Computed values

Ag at the Σ3 (111)[1-10] STGB in bcc W, solute in place of W, solute density per area 2.87 nm⁻²; DFT-r2SCAN; nearest-neighbour Ag–W spacing (minimum) 2.89 Å; QTAIM (Bader) atomic charge of the Ag solute -0.44 e; grain boundary expansion relative to the clean boundary, measured along the boundary normal -0.03 Å